Simulation summary

| formula | space group | case | method | WF [eV] |
|---|---|---|---|---|
| CuRuO₄ (010) surface | Cmmm, No. 65 | - | DFT-r2SCAN | 6.8 |
| C15 RbBi₂ (311) surface | - | - | r²SCAN+rVV10 | 3.2 |
| rock-salt YSe | Fm-3m | (100) surface | DFT-r2SCAN | 2.7 |
| Sc₆Te₂S (131̄) surface | P2₁/c, No. 14 | - | DFT-r2SCAN | 3.2 |
| La₂Al₇ (312̄) surface | C2/m, No. 12 | - | DFT-r2SCAN | 3.7 |
| Ca₂Pt₂Ag (112) surface | Immm, No. 71 | - | DFT-r2SCAN | 3.4 |
| Zr₃N₂ (112̄6) surface | R3̄c, No. 167 | - | r²SCAN+rVV10 | 3.0 |
| Na₂Pt₄Sb₃ (010) surface | Cmce, No. 64 | - | DFT-r2SCAN | 4.1 |
| Th₂In (001) surface | I4/mcm, No. 140 | - | DFT-r2SCAN | 3.9 |
| V4O7 | P-1 | (001) surface | DFT-r2SCAN | 4.3 |
| Ti₄PN₃ (101̄0) surface | P6₃/mmc, No. 194 | - | DFT-r2SCAN | 3.6 |
| NiPtGe₂ (111̄) surface | P2₁/m, No. 11 | nonmagnetic calculation | DFT-r2SCAN | 4.8 |